Within r2SCAN+rVV10, a-Te69As31 (remark: a learned potential made the glass) is found to have a vibrational specific heat (harmonic, T = 500 K) of 0.222 J g⁻¹ K⁻¹ and a vibrational specific heat (harmonic, T = 600 K) of 0.223 J g⁻¹ K⁻¹.

a-Al2O3-TiO2 (36.1 mol% Al2O3, balance TiO2) was studied in r2SCAN+rVV10 (remark: a learned potential made the glass), where its vibrational specific heat (harmonic, T = 500 K) equals 0.902 J g⁻¹ K⁻¹ and its vibrational specific heat (harmonic, T = 600 K) equals 0.944 J g⁻¹ K⁻¹.

Within r2SCAN+rVV10, amorphous Sn65Zn35 oxide (remark: a learned potential made the glass) is found to have a vibrational specific heat (harmonic, T = 100 K) of 0.174 J g⁻¹ K⁻¹, a vibrational specific heat (harmonic, T = 150 K) of 0.256 J g⁻¹ K⁻¹, a vibrational specific heat (harmonic, T = 200 K) of 0.319 J g⁻¹ K⁻¹, a vibrational specific heat (harmonic, T = 250 K) of 0.367 J g⁻¹ K⁻¹, a vibrational specific heat (harmonic, T = 300 K) of 0.401 J g⁻¹ K⁻¹ and a vibrational specific heat (harmonic, T = 400 K) of 0.445 J g⁻¹ K⁻¹.

a-Si0.55B0.45OxNy (N/(N+O) = 0.1) was studied in r2SCAN+rVV10 (remark: a learned potential made the glass), where its vibrational specific heat (harmonic, T = 100 K) equals 0.285 J g⁻¹ K⁻¹, its vibrational specific heat (harmonic, T = 150 K) equals 0.437 J g⁻¹ K⁻¹, its vibrational specific heat (harmonic, T = 200 K) equals 0.571 J g⁻¹ K⁻¹, its vibrational specific heat (harmonic, T = 250 K) equals 0.687 J g⁻¹ K⁻¹, its vibrational specific heat (harmonic, T = 300 K) equals 0.787 J g⁻¹ K⁻¹ and its vibrational specific heat (harmonic, T = 400 K) equals 0.947 J g⁻¹ K⁻¹.

amorphous Ge39Te61 was studied in r2SCAN+rVV10 (remark: a learned potential made the glass), where its vibrational specific heat (harmonic, T = 500 K) equals 0.232 J g⁻¹ K⁻¹ and its vibrational specific heat (harmonic, T = 600 K) equals 0.233 J g⁻¹ K⁻¹.

a-Si0.55Al0.45OxNy (N/(N+O) = 0.38) was studied in r2SCAN+rVV10 (remark: a learned potential made the glass), where its vibrational specific heat (harmonic, T = 100 K) equals 0.209 J g⁻¹ K⁻¹, its vibrational specific heat (harmonic, T = 150 K) equals 0.370 J g⁻¹ K⁻¹, its vibrational specific heat (harmonic, T = 200 K) equals 0.515 J g⁻¹ K⁻¹, its vibrational specific heat (harmonic, T = 250 K) equals 0.637 J g⁻¹ K⁻¹, its vibrational specific heat (harmonic, T = 300 K) equals 0.739 J g⁻¹ K⁻¹ and its vibrational specific heat (harmonic, T = 400 K) equals 0.887 J g⁻¹ K⁻¹.

a-Se45Te40Ge10As5 was studied in r2SCAN+rVV10 (remark: a learned potential made the glass), where its vibrational specific heat (harmonic, T = 100 K) equals 0.194 J g⁻¹ K⁻¹, its vibrational specific heat (harmonic, T = 150 K) equals 0.222 J g⁻¹ K⁻¹, its vibrational specific heat (harmonic, T = 200 K) equals 0.235 J g⁻¹ K⁻¹, its vibrational specific heat (harmonic, T = 250 K) equals 0.242 J g⁻¹ K⁻¹, its vibrational specific heat (harmonic, T = 300 K) equals 0.246 J g⁻¹ K⁻¹ and its vibrational specific heat (harmonic, T = 400 K) equals 0.250 J g⁻¹ K⁻¹.

a-Si0.69B0.31OxNy (N/(N+O) = 0.34) was studied in r2SCAN+rVV10 (remark: a learned potential made the glass; the cells have voids), where its vibrational specific heat (harmonic, T = 100 K) equals 0.239 J g⁻¹ K⁻¹, its vibrational specific heat (harmonic, T = 150 K) equals 0.393 J g⁻¹ K⁻¹, its vibrational specific heat (harmonic, T = 200 K) equals 0.531 J g⁻¹ K⁻¹, its vibrational specific heat (harmonic, T = 250 K) equals 0.651 J g⁻¹ K⁻¹, its vibrational specific heat (harmonic, T = 300 K) equals 0.755 J g⁻¹ K⁻¹ and its vibrational specific heat (harmonic, T = 400 K) equals 0.917 J g⁻¹ K⁻¹.

amorphous Sn56In39Si5 oxide was studied in r2SCAN+rVV10 (remark: a learned potential made the glass), where its vibrational specific heat (harmonic, T = 500 K) equals 0.441 J g⁻¹ K⁻¹ and its vibrational specific heat (harmonic, T = 600 K) equals 0.456 J g⁻¹ K⁻¹.

a-Te58As36Ga6 was studied in r2SCAN+rVV10 (remark: a learned potential made the glass), where its vibrational specific heat (harmonic, T = 100 K) equals 0.184 J g⁻¹ K⁻¹, its vibrational specific heat (harmonic, T = 150 K) equals 0.209 J g⁻¹ K⁻¹, its vibrational specific heat (harmonic, T = 200 K) equals 0.220 J g⁻¹ K⁻¹, its vibrational specific heat (harmonic, T = 250 K) equals 0.226 J g⁻¹ K⁻¹, its vibrational specific heat (harmonic, T = 300 K) equals 0.229 J g⁻¹ K⁻¹ and its vibrational specific heat (harmonic, T = 400 K) equals 0.233 J g⁻¹ K⁻¹.

Within r2SCAN+rVV10, a-Sn0.8Hf0.2O2 (remark: a learned potential made the glass) is found to have a vibrational specific heat (harmonic, T = 100 K) of 0.143 J g⁻¹ K⁻¹, a vibrational specific heat (harmonic, T = 150 K) of 0.215 J g⁻¹ K⁻¹, a vibrational specific heat (harmonic, T = 200 K) of 0.272 J g⁻¹ K⁻¹, a vibrational specific heat (harmonic, T = 250 K) of 0.314 J g⁻¹ K⁻¹, a vibrational specific heat (harmonic, T = 300 K) of 0.346 J g⁻¹ K⁻¹ and a vibrational specific heat (harmonic, T = 400 K) of 0.386 J g⁻¹ K⁻¹.

a-ZrO2-HfO2-Lu2O3 (39.6 mol% HfO2 and 4.2 mol% Lu2O3, balance ZrO2) was studied in r2SCAN+rVV10 (remark: a learned potential made the glass), where its vibrational specific heat (harmonic, T = 100 K) equals 0.140 J g⁻¹ K⁻¹, its vibrational specific heat (harmonic, T = 150 K) equals 0.215 J g⁻¹ K⁻¹, its vibrational specific heat (harmonic, T = 200 K) equals 0.273 J g⁻¹ K⁻¹, its vibrational specific heat (harmonic, T = 250 K) equals 0.316 J g⁻¹ K⁻¹, its vibrational specific heat (harmonic, T = 300 K) equals 0.347 J g⁻¹ K⁻¹ and its vibrational specific heat (harmonic, T = 400 K) equals 0.386 J g⁻¹ K⁻¹.

Within r2SCAN+rVV10, amorphous Si43N27C21H9 at 2.429 g/cm³ (remark: a learned potential made the glass) is found to have a vibrational specific heat (harmonic, T = 500 K) of 1.04 J g⁻¹ K⁻¹ and a vibrational specific heat (harmonic, T = 600 K) of 1.11 J g⁻¹ K⁻¹.

a-Ge44Te35Ag21 was studied in r2SCAN+rVV10 (remark: a learned potential made the glass), where its vibrational specific heat (harmonic, T = 100 K) equals 0.195 J g⁻¹ K⁻¹, its vibrational specific heat (harmonic, T = 150 K) equals 0.222 J g⁻¹ K⁻¹, its vibrational specific heat (harmonic, T = 200 K) equals 0.234 J g⁻¹ K⁻¹, its vibrational specific heat (harmonic, T = 250 K) equals 0.240 J g⁻¹ K⁻¹, its vibrational specific heat (harmonic, T = 300 K) equals 0.243 J g⁻¹ K⁻¹ and its vibrational specific heat (harmonic, T = 400 K) equals 0.247 J g⁻¹ K⁻¹.

amorphous In52Sn48 oxide was studied in r2SCAN+rVV10 (remark: a learned potential made the glass), where its vibrational specific heat (harmonic, T = 100 K) equals 0.160 J g⁻¹ K⁻¹, its vibrational specific heat (harmonic, T = 150 K) equals 0.234 J g⁻¹ K⁻¹, its vibrational specific heat (harmonic, T = 200 K) equals 0.292 J g⁻¹ K⁻¹, its vibrational specific heat (harmonic, T = 250 K) equals 0.335 J g⁻¹ K⁻¹, its vibrational specific heat (harmonic, T = 300 K) equals 0.366 J g⁻¹ K⁻¹ and its vibrational specific heat (harmonic, T = 400 K) equals 0.404 J g⁻¹ K⁻¹.

Within r2SCAN+rVV10, a-Ga2O3-In2O3-SnO2-ZnO (27.1 mol% ZnO, 22.1 mol% Ga2O3 and 20.7 mol% In2O3, balance SnO2) (remark: a learned potential made the glass) is found to have a vibrational specific heat (harmonic, T = 500 K) of 0.483 J g⁻¹ K⁻¹ and a vibrational specific heat (harmonic, T = 600 K) of 0.499 J g⁻¹ K⁻¹.